With PBEsol, we obtain for Ga4PN2Sb [R3m] an energy of formation of -0.14 eV per atom.
With GFN1-xTB (tight binding), we obtain for ordered AlP0.4As0.6 [I-4m2] (-2% biaxial strain in the (110) plane) an energy relative to the unstrained cell of 5.016 meV/atom and a mean in-plane stress, positive in tension of -1.921 GPa.
Calculations on CaAl2Te4 [I422] with BEEF-vdW yield a hole mass (harmonic mean over directions) of 0.535 m_e, a shear modulus (Hill average) of 10.33 GPa, a Young's modulus (Hill average) of 27.30 GPa, an elastic constant C11 of 28.66 GPa and an elastic constant C12 of 25.82 GPa.
Calculations on ZrAuCu4 [P6/mmm] with SevenNet-l3i5 (machine-learned potential) yield a volume of 15.0 Å³ per atom.
With PBEsol, we obtain for SrYAl4 [F-43m] (-0.5% biaxial strain in the (110) plane) (remark: without LO-TO splitting) a top optical phonon of 360 cm⁻¹.
With revM11, we obtain for MgCd3Zn3S7 [R3m] (remark: doubtful: the k-mesh, or the interpolation on it, may be too coarse) a theoretical band gap of 11.69 eV.
Calculations on Cu2MoBr6 [R-3] with r²SCAN+D3(BJ) yield a density of states within about 0.2 eV of the Fermi level of 0.567 states/eV per atom, a spin polarisation near the Fermi level of 98.62 % and a largest spin moment on one atom of 1.986 μB.
Calculations on ordered Al0.5In0.5N [Pmn21] with MS-B86bl yield a volume of 13.0 Å³ per atom.